1. Nb2RhS6, neutral vacancy on the rhodium sublattice in a sheet, 45-atom cell: r2SCAN+SOC vacuum work function 6.2 eV
2. Al11Hf6HgNb12 (Amm2): optB88-vdW N(E) within ~0.4 eV of EF 0.720 states/eV per atom
3. Al6CuRu5 (Immm), neutral oxygen at an interstitial site, 24-atom cell: HSE N(E) within ~0.4 eV of EF 0.246 states/eV per atom
4. Ti4Mo3, (10-11) film, about 11 Å thick ({433} on the underlying cubic axes): HSEsol vacuum work function 3.2 eV
5. YAgSSe (P21), (100) surface, 12.5 Å film: HSE CBM depth below vacuum 3.3 eV
6. Ag3BaIn, thin film exposing the (100) face, about 8 Å thick: r²SCAN vacuum work function 3.6 eV
7. AlPt2, thin film exposing the (100) face, about 11 Å thick, with Ir for the outermost Pt: HSE N(E) within ~0.2 eV of EF 0.385 states/eV per atom
8. CMoW (P-3m1): r²SCAN formation enthalpy 0.0 eV/atom
9. As4Cd2GeSn (I-42m): LDA (remark: doubtful: it includes the strain energy of another functional's geometry) formation enthalpy 0.0 eV/atom
10. YLuS3 (Cmcm): PET-MAD-S 1.6 (machine-learned potential) formation enthalpy -2.4 eV/atom
11. BCl2CsO3Zn2 (R32): LDA (remark: doubtful: it includes the strain energy of another functional's geometry) formation enthalpy -2.1 eV/atom
12. BaAu2GeSn (P4/nmm), neutral Ba interstitial, 30-atom cell: GGA-PBEsol N(E) within ~0.4 eV of EF 0.391 states/eV per atom
13. IrNi2Sc4(0001) surface (R-3m), 14.4 Å film: mBEEF (remark: doubtful: it includes the strain energy of another functional's geometry) γ_surf 1.0 J m⁻²
14. BiLaTe (Pnma): r2SCAN+SOC volume 33 A^3/atom
15. Au2Ga2Sr (Cmme), germanium-on-gallium substitution (5-fold site), 1 in 12: LDA N(E) within ~0.4 eV of EF 0.420 states/eV per atom
16. AlAs4In6Sb3 (Cm), tin-on-indium substitution (site 3 of 6), 1 in 18: r²SCAN (remark: doubtful) substitution energy E_sub 0.9 eV
17. Ba2OS5 (C2): GGA-PBEsol (remark: doubtful: it relaxed to a cell whose proportions differ from the given one's by over 8%) formation enthalpy -1.1 eV/atom
18. Rb2CoF6 (Fm-3m): PBEsol+SOC net magnetic moment μ 0.1 μ_B/atom
19. HgKTeTl (F-43m), bismuth-on-tellurium substitution, 1 in 8: r²SCAN cell spin magnetic moment 1 μB, largest local magnetic moment (spin contribution) 0.292 μB
20. Ni3RuSi4Ti4 (Pm), neutral antisite silicon on the titanium sublattice (site 2 of 4), 24-atom cell: TM N(E) within ~0.4 eV of EF 0.620 states/eV per atom
21. I3In2Na(001) surface (Immm), 7.2 Å film: r²SCAN γ_surf 0.1 J m⁻²
22. Al3As4In5Sb4 (R3m), germanium-on-antimony substitution (site 4 of 4), 1 in 12: r²SCAN a 4.343 Å, c lattice constant 85.87 Å, ⟨dNN⟩ (dopant site, 4-fold coordination) 2.510 Å, relative change in mean atomic volume -1.224 %
23. CaGa4Ir (Pmma): HISS theoretical band-gap energy 0.0 eV
24. C2Mo3N3Ta2 (P3m1), chromium-on-molybdenum substitution (site 1 of 3), 1 in 12: HISS N(E) within ~0.4 eV of EF 0.157 states/eV per atom